YSc₂AlN₄ (Pmmm) / PBEsol (remark: doubtful: it includes the strain energy of another functional's geometry) / energy relative to the composition-weighted average of YSc₃N₄ and YAl₃N₄ in their Pmmm forms: 11.81 meV/atom